Simulation summary

GaSb (space group F-43m) doped with S to 1.1×10²¹ cm⁻³ (6.25% substitution of Sb), periodically repeated neutral impurity, at the pure host's r2SCAN+rVV10 lattice constants, SOC not included by LAK on r2SCAN geometries (remark: not checked against measurements; the sampled k-points may miss some valleys) → electron Fermi energy (E_F − E_c) with the donors replaced by host atoms and their electrons compensated by jellium 0.566 eV
substitutionally Zr-doped Zn2SnO4 (P4122) (6.25% of Zn sites, 1.5×10²¹ cm⁻³), ordered neutral dopants, site CN = 6 (O neighbors), undoped-host lattice (r2SCAN), site sym. 2, w/o SOC by HSE06 on r2SCAN geometries (remark: not checked against measurements; another form is close in energy, and other methods may prefer it) → E_F − E_C (rigid-band approximation, undoped host at the same electron concentration) 1.938 eV, Fermi-level density of states N(E_F) for the same number of electrons in rigid host bands 3.4e+21 per eV per cm³
sulfur-doped AlAs (F-43m) with a dopant concentration of 3.4×10²⁰ atoms/cm³ (1.56% of the arsenic replaced), periodic neutral impurities, r2SCAN lattice of the undoped host, spin-orbit coupling neglected by LAK on r2SCAN geometries (remark: not checked against measurements) → E_F relative to the CB edge 0.194 eV
MgZnO2 in space group Pmc2₁ doped to 2.6×10²¹ cm⁻³ with Al on the Zn sublattice (12.5% of sites), atomically ordered alloy, neutral dopants on a regular lattice, r2SCAN cell of the dopant-free crystal, SOC off by HSE06 on r2SCAN geometries (remark: not checked against measurements) → electron Fermi energy (E_F − E_c) with the donors replaced by host atoms and their electrons compensated by jellium 1.692 eV
InGaZnO4 (R3m) with Ta on 6.25% of the Zn sites (7.7×10²⁰ cm⁻³), crystal with Ga and Zn in separate layers, periodic array of neutral dopants, at the undoped r2SCAN lattice, site symmetry m, no spin-orbit coupling by LAK on r2SCAN geometries (remark: not checked against measurements) → electron Fermi energy (E_F − E_c) with the donors replaced by host atoms and their electrons compensated by jellium 1.708 eV
substitutionally W-doped Zn2SnO4 (P4122) (25% of Sn sites, 3.1×10²¹ cm⁻³), periodic neutral impurities, r2SCAN lattice of the undoped host, spin-orbit coupling neglected by r2SCAN (remark: not checked against measurements; dopant states pin the Fermi level, so the carrier count is an estimate) → E_F relative to the CB edge 0.449 eV
Y-substituted InGaZnO4 (R3m, 11.1% of the Zn sublattice, 1.4×10²¹ cm⁻³), crystal with separate Ga and Zn layers, neutral dopants in a periodic supercell, undoped r2SCAN lattice parameters, without SOC by TASK on r2SCAN geometries (remark: not checked against measurements) → electron Fermi energy (E_F − E_c) with the donors replaced by host atoms and their electrons compensated by jellium 1.262 eV
rutile GeO2 (P42/mnm) with F on 1.04% of the O sites (7.5×10²⁰ cm⁻³), periodic array of neutral dopants, at the undoped r2SCAN lattice, no spin-orbit coupling by r2SCAN (remark: not checked against measurements) → E_F − E_C (rigid-band approximation, undoped host at the same electron concentration) 0.896 eV, Fermi-level density of states N(E_F) for the same number of electrons in rigid host bands 1.5e+21 per eV per cm³
GaAlAs2 (P-4m2) with a substitutional Si concentration of 6.8×10²⁰/cm³ (6.25% of Al lattice sites), atomically ordered alloy, neutral dopants on a regular lattice, r2SCAN cell of the dopant-free crystal, SOC off by TASK on r2SCAN geometries (remark: not checked against measurements) → E_F − E_C (rigid-band approximation, undoped host at the same electron concentration) 0.464 eV, Fermi-level density of states N(E_F) for the same number of electrons in rigid host bands 4.3e+21 per eV per cm³
tin-doped GaSb (F-43m) with a dopant concentration of 2.7×10²⁰ atoms/cm³ (1.56% of the gallium replaced), periodically repeated neutral impurity, at the pure host's r2SCAN+rVV10 lattice constants, SOC not included by TASK on r2SCAN geometries (remark: not checked against measurements) → E_F − E_C (rigid-band approximation, undoped host at the same electron concentration) 0.431 eV, Fermi-level density of states N(E_F) for the same number of electrons in rigid host bands 2e+21 per eV per cm³
Ia-3 In2O3 with 9.5×10²⁰ Re atoms/cm³ occupying 3.12% of the In positions, ordered neutral dopants, site CN = 6 (O neighbors), undoped-host lattice (r2SCAN), site sym. -3, w/o SOC by LAK on r2SCAN geometries (remark: not checked against measurements) → E_F relative to the CB edge 1.138 eV
2H-MoSe2 (P63/mmc) with Cl on 1.56% of the Se sites (5.0×10²⁰ cm⁻³), bulk layered crystal, periodic array of neutral dopants, at the undoped r2SCAN+rVV10 lattice, site symmetry 3m, no spin-orbit coupling by LAK on r2SCAN+rVV10 geometries (remark: not checked against measurements; another form is close in energy, and other methods may prefer it) → E_F − E_C (rigid-band approximation, undoped host at the same electron concentration) 0.109 eV, Fermi-level density of states N(E_F) for the same number of electrons in rigid host bands 7.3e+21 per eV per cm³
InAlP2 in space group P-4m2 doped to 3.4×10²⁰ cm⁻³ with S on the P sublattice (1.56% of sites), atomically ordered alloy, neutral dopants on a regular lattice, r2SCAN cell of the dopant-free crystal, SOC off by LAK on r2SCAN geometries (remark: not checked against measurements) → E_F − E_C (rigid-band approximation, undoped host at the same electron concentration) 0.172 eV, Fermi-level density of states N(E_F) for the same number of electrons in rigid host bands 3.7e+21 per eV per cm³
sulfur-doped BP (F-43m) with a dopant concentration of 6.7×10²⁰ atoms/cm³ (1.56% of the phosphorus replaced), periodic neutral impurities, r2SCAN lattice of the undoped host, spin-orbit coupling neglected by HSE06 on r2SCAN geometries (remark: not checked against measurements) → E_F relative to the CB edge 0.194 eV
InGaZnO4:Ta (R3m) at a doping concentration of 4.9×10²⁰ cm⁻³ (4% of In replaced), crystal with separate Ga and Zn layers, neutral dopants in a periodic supercell, undoped r2SCAN lattice parameters, without SOC by TASK on r2SCAN geometries (remark: not checked against measurements) → electron Fermi energy (E_F − E_c) with the donors replaced by host atoms and their electrons compensated by jellium 1.061 eV
tin-doped GaP (F-43m) with a dopant concentration of 7.7×10²⁰ atoms/cm³ (3.12% of the gallium replaced), periodic neutral impurities, r2SCAN lattice of the undoped host, spin-orbit coupling neglected by TASK on r2SCAN geometries (remark: not checked against measurements) → E_F − E_C (rigid-band approximation, undoped host at the same electron concentration) 0.220 eV, Fermi-level density of states N(E_F) for the same number of electrons in rigid host bands 6.2e+21 per eV per cm³
Ce_Sr-doped cubic SrTiO3 (Pm-3m) at 6.25% Sr-site occupancy (1.0×10^21 cm^-3), periodic neutral impurities, r2SCAN lattice of the undoped host, spin-orbit coupling neglected by TASK on r2SCAN geometries (remark: not checked against measurements; forms that distort the whole host were lower) → E_F − E_C (rigid-band approximation, undoped host at the same electron concentration) 0.137 eV, Fermi-level density of states N(E_F) for the same number of electrons in rigid host bands 1.5e+22 per eV per cm³
Ia-3 In2O3 with 4.8×10²⁰ Pb atoms/cm³ occupying 1.56% of the In positions, ordered neutral dopants, site CN = 6 (O neighbors), undoped-host lattice (r2SCAN), site sym. 2, w/o SOC by r2SCAN (remark: not checked against measurements; another form is close in energy, and other methods may prefer it; the Fermi level is uncertain) → E_F relative to the CB edge 0.719 eV
Ia-3 In2O3 with 9.5×10²⁰ P atoms/cm³ occupying 3.12% of the In positions, ordered neutral dopants, site CN = 6 (O neighbors), undoped-host lattice (r2SCAN), site sym. 2, w/o SOC by HSE06 on r2SCAN geometries (remark: not checked against measurements) → E_F relative to the CB edge 1.743 eV
AlP (F-43m) with S on 3.12% of the P sites (7.6×10²⁰ cm⁻³), periodic array of neutral dopants, at the undoped r2SCAN lattice, no spin-orbit coupling by LAK on r2SCAN geometries (remark: not checked against measurements) → E_F relative to the CB edge 0.311 eV
Al-doped wurtzite CdSe (P6₃mc) with 6.25% of the Cd sites replaced by Al (1.1×10²¹ cm⁻³), periodically repeated neutral impurity, at the pure host's r2SCAN+rVV10 lattice constants, SOC not included by LAK on r2SCAN geometries (remark: not checked against measurements) → electron Fermi energy (E_F − E_c) with the donors replaced by host atoms and their electrons compensated by jellium 1.422 eV
GaN (P63mc) at a doping level of 1.2×10²¹ cm⁻³ (2.78% substitution of Ga by Zr), periodic neutral impurities, r2SCAN lattice of the undoped host, spin-orbit coupling neglected by TASK on r2SCAN geometries (remark: not checked against measurements) → electron Fermi energy (E_F − E_c) with the donors replaced by host atoms and their electrons compensated by jellium 1.334 eV
MgZnO2 in space group Pmc2₁ doped to 1.3×10²¹ cm⁻³ with Mo on the Mg sublattice (6.25% of sites), ordered alloy, periodic array of neutral dopants, at the undoped r2SCAN lattice, site symmetry 1, no spin-orbit coupling by r2SCAN (remark: not checked against measurements; another form is close in energy, and other methods may prefer it) → electron Fermi energy (E_F − E_c) with the donors replaced by host atoms and their electrons compensated by jellium 1.101 eV
diamond:Bi (Fd-3m host, 1.56% Bi occupancy of the C sites, 2.8×10²¹ dopants per cm³), periodic neutral impurities, r2SCAN lattice of the undoped host, spin-orbit coupling neglected by HSE06 on r2SCAN geometries (remark: not checked against measurements) → E_F − E_C (rigid-band approximation, undoped host at the same electron concentration) 0.431 eV, Fermi-level density of states N(E_F) for the same number of electrons in rigid host bands 1e+22 per eV per cm³